[r²SCAN] GdGa2 [P6/mmm], (11-20) surface, 8.4 Å film: electron work function = 4.3 eV
[r²SCAN] rutile GeO2 [P42/mnm], Mo substituting for Ge, 1 in 16: total magnetic moment per cell = 2 μB
[PBEsol] vacancy-ordered double perovskite Cs2TeCl6 [Fm-3m]: heat of formation = -1.4 eV atom⁻¹
[PBEsol] SrB4O7 [Pmn21, #31], substitutional nitrogen on the oxygen site (site 3 of 4), substituted fraction x = 1/28 (remark: doubtful: the cell isn't fully relaxed): total magnetic moment per cell = 1 μB, largest local magnetic moment (spin contribution) = 0.449 μB